DFT results

When ThMgSn (I4/mmm) is calculated with r²SCAN, the mean Bader charge (Th) is 1.27 e, the mean Bader charge (Mg) is 1.18 e and the mean Bader charge (Sn) is -2.45 e. When BaB<sub>4</sub>O<sub>7</sub> (Pnma, No. 62) is calculated with r²SCAN, the mean Bader charge (Ba) is 1.66 e, the mean Bader charge (B) is 2.44 e and the mean Bader charge (O) is -1.63 e. We ran r²SCAN on monoclinic F₈K₂Ti (C2/m, no. 12) and found that its mean Bader charge (K) is 0.92 e, its mean Bader charge (Ti) is 2.53 e and its mean Bader charge (F) is -0.55 e. When Pt<sub>2</sub>IrBa<sub>8</sub> (C2/m, No. 12) is calculated with r²SCAN, the mean Bader charge (Ba) is 0.74 e, the mean Bader charge (Ir) is -2.08 e and the mean Bader charge (Pt) is -1.77 e. We ran r²SCAN on CuNi<sub>3</sub>La<sub>2</sub> (Fmmm, No. 69) and found that its mean Bader charge (La) is 1.43 e, its mean Bader charge (Ni) is -0.75 e and its mean Bader charge (Cu) is -0.62 e. We ran r²SCAN on CuPaS3 (Cmcm) and found that its mean Bader charge (Cu) is 0.58 e, its mean Bader charge (Pa) is 2.29 e and its mean Bader charge (S) is -0.96 e. We ran r2SCAN+rVV10 on C<sub>4</sub>H<sub>4</sub>N<sub>4</sub>O<sub>2</sub> (Pccn, No. 56) and found that its mean Bader charge (C) is 0.82 e, its mean Bader charge (H) is 0.33 e, its mean Bader charge (O) is -0.51 e and its mean Bader charge (N) is -0.89 e. We ran r²SCAN on Pd<sub>2</sub>Ni<sub>2</sub>TiZrHfAs<sub>4</sub> (Pm, No. 6) and found that its mean Bader charge (Hf) is 1.77 e, its mean Bader charge (Zr) is 1.65 e, its mean Bader charge (Ti) is 1.45 e, its mean Bader charge (Ni) is -0.20 e, its mean Bader charge (Pd) is -0.47 e and its mean Bader charge (As) is -0.88 e.